DFT results

Within HSE, the Co interstitial (Co_i) in zinc-blende SiGe (an ordered alloy, charge 0, spin 3/2, about Td symmetry, nucleus: Ge with 4 Si at 2.40 Å, 4.81 Å from the atom with the most spin, mean of 4 alike) (remark: the isotropic part lacks core polarization) is found to have an isotropic component of the germanium-73 hyperfine tensor of -3.05 MHz and a uniaxial part (A∥ − A_iso)/2 of the Ge-73 hyperfine tensor of -0.06 MHz.
the decomposition of NH3* to NH2* + H* over Ru(10-15) in the presence of coadsorbed cyclopentadienyl (Cp) at 1.8 nm⁻² (1.69 nm² surface supercell) was studied in harmonic transition-state theory on RPBE//rev-vdW-DF2 (remark: any barrier to entering the layer is left out), where its log10 of the reactive sticking probability at 300 °C, assuming no blocking by the layer equals -7.1.
The band of the bend of OH bonded to two Hf (the highest in wavenumber of 4 such; 2 modes per cell) at the reacting site after the step (O)2HfCl2* + H2O → (O)2HfCl(OH)* + HCl (earlier: HfCl4 binds at O-H and loses Cl as HCl, then the grafted group loses Cl as HCl to another O-H) on hydroxylated monoclinic HfO2(-111) slab carrying 2.3 bridging and 2.3 terminal OH groups per square nanometer (1.3 nm² supercell) was studied in GGA-PBEsol (remark: such values missed their lab check in r2SCAN+rVV10; the product may have lower forms), where its intensity-weighted band centre (harmonic) equals 1136 1/cm.
Within RPBE ΔSCF on r²SCAN+rVV10 geometries, a C atom (bonded to 3 H and C) of intact adsorbed HNEtMe on bare (111)-oriented rhodium surface (at a coverage of 1.01/nm²) (remark: its lab check passed, but had no case like this) is found to have a C 1s BE (vs. EF, one-point calibration to experiment) of 284.63 eV.
Within r²SCAN+rVV10 with HSE06 band edges, the Pd interstitial (Pd_i) in cristobalite-like germanium diselenide in I-42d, No. 122 (remark: a lower state may be missing; a charge may not be stable; a further charge may be stable) is found to have a max. stable charge state q of 2 e.
Within r²SCAN+rVV10//rev-vdW-DF2, the reaction Cu(hfac)(vtms)(g) + 7/2 N2O(g) → Cu(s) + vtms(g) + 5/4 CF4(g) + 7/4 CO2(g) + 2 CO(g) + 7/2 N2(g) + HF(g) (hfac: hexafluoroacetylacetonate, vtms: vinyltrimethylsilane, SiC5H12) (remark: this method missed its lab check, putting depositions too far uphill) is found to have a reaction energy (electronic) of -7.33 eV, a ΔG_rxn (200 °C, each gas at 1 bar) of -12.21 eV, a ΔG_rxn (300 °C, each gas at 1 bar) of -13.13 eV and a ΔG_rxn (400 °C, each gas at 1 bar) of -14.05 eV.
tetragonal pentatungsten trisilicide in I4/mcm, No. 140 (W5Si3-type, uniaxial tension along [110], other stress components relaxed) was studied in r²SCAN (remark: past the first instability in r2SCAN), where its minimum acoustic wave modulus ρv_min² (12.5% strain in tension) equals -1558.8 GPa.
an intermediate of the gas-phase ligand exchange MgCp2 + Al(CH3)3 → Mg(CH3)Cp + Al(CH3)2Cp (singlet spin state, old bonds retained alongside the new) was studied in ωB97M-V//ωB97X-D3(BJ) (remark: not checked against measurements), where its ΔH(298 K) relative to separated reactants equals -35.8 kJ/mol.
Within r²SCAN, Ta on the Zn site (Ta_Zn) in cubic zinc sulfide is found to have a net atomic charge of Ta from Bader analysis, defect charge state +3 of 2.16 e, a net atomic charge of Ta from Bader analysis, defect charge state +2 of 1.95 e, a net atomic charge of Ta from Bader analysis, defect charge state +1 of 1.69 e and a net atomic charge of Ta from Bader analysis, defect charge state 0 of 1.40 e.
An ordered monolayer of the phosphonic acid C4H11O3P (R-PO(OH)2 → RPO3* + H2, R = butyl) on bare (111)-oriented aluminum surface was studied in r²SCAN+rVV10 on rev-vdW-DF2 geometries (remark: not checked against measurements; a thicker slab binds a little more weakly; a small difference, which magnifies errors; at one density or more, the molecules pull a cation off the surface, and may etch it), where its incremental reaction energy per added molecule (4.15 → 4.84 nm⁻², negative if exothermic) equals -8.6 eV.
the first saddle point for aqueous H2O2 cleaving the In-O bond of In(OH)F(H2O)-OIn(OH)2(H2O) (cluster model for In2O3), with the O-O bond of H2O2 unbroken (3 further explicit waters, etchant at 1 mol/L, a path on which the metal first binds the new group; at this point: In-O forms) was studied in B3LYP-D4/C-PCM, where its imaginary frequency (absolute value) equals 88 1/cm and its ∠(incoming group···central atom–leaving group) equals 85 deg.
Ti-doped ZnO (P63mc, 6.25% of Zn sites substituted, 2.6×10²¹ cm⁻³) (neutral dopants in periodic images, cell of undoped host at r2SCAN, Cs, no SOC) was studied in HSE06 on r²SCAN geometries (remark: not checked against measurements; another form is close in energy, and other methods may prefer it; unreliable, as the coarse k-mesh may polarize the carriers falsely), where its minority-minus-majority spin splitting of the valence band maximum (VBM) equals 0.012 eV and its exchange splitting of the conduction band minimum (minority minus majority spin) equals 0.100 eV.